First-principles data

## VNi4Ge in C2/m, (100) surface
DFT (r2SCAN) results
ΔE_H* (r2SCAN): -0.93 eV
ΔE_S* (r2SCAN): -2.85 eV
difference in adsorption energies (H minus S) at the r²SCAN level: 1.92 eV

## Zr₅Sb₄(0001) slab in No. 193, slab: large
DFT (r2SCAN) results
ΔE_H* (r2SCAN): -0.96 eV

## Cu₂MnGeTe₄(001) slab in No. 121
DFT (r2SCAN) results
ΔE_H* (r2SCAN): 0.40 eV
ΔE_N* (r2SCAN): 2.06 eV
difference in adsorption energies (H minus N) at the r²SCAN level: -1.66 eV

## TaCo₂B₂(112) slab in No. 139
DFT (r2SCAN) results
ΔE_H* (r2SCAN): -1.05 eV
r2SCAN-calculated adsorption energy E_ads for CH₃: -0.47 eV
ΔE(H*) − ΔE(CH₃*) computed with r2SCAN: -0.58 eV

## Zr₂ZnN(150) slab in No. 63
DFT (r2SCAN) results
ΔE_H* (r2SCAN): -0.82 eV

## Rh4Zn3Al in I4/mmm, slab: large
DFT (r2SCAN) results
ΔE_H* (r2SCAN): -0.73 eV
ΔE_S* (r2SCAN): -1.677 eV
difference in adsorption energies (H minus S) at the r²SCAN level: 0.94 eV

## Zr₂Ni₃(111) slab in No. 43
DFT (r2SCAN) results
ΔE_H* (r2SCAN): -1.06 eV

## Pd₅CdP(001) slab in No. 123
DFT (r2SCAN) results
ΔE_H* (r2SCAN): -0.49 eV
r2SCAN-calculated adsorption energy E_ads for CO: -1.548 eV
ΔE(H*) − ΔE(CO*) computed with r2SCAN: 1.06 eV

## DyCuSi(0001) slab in No. 194, slab: large
DFT (r2SCAN) results
ΔE_H* (r2SCAN): -1.184 eV

## NiV₁₁O₁₈(102̄) slab in No. 1
DFT (r2SCAN) results
ΔE_H* (r2SCAN): -0.30 eV
ΔE_S* (r2SCAN): -0.53 eV
difference in adsorption energies (H minus S) at the r²SCAN level: 0.23 eV

## Hf₃GaC(010) slab in No. 63
DFT (r2SCAN) results
ΔE_H* (r2SCAN): -1.29 eV

## Fe₂Rh(010) slab in No. 63
DFT (r2SCAN) results
ΔE_H* (r2SCAN): -0.56 eV
ΔE_S* (r2SCAN): -2.00 eV
difference in adsorption energies (H minus S) at the r²SCAN level: 1.43 eV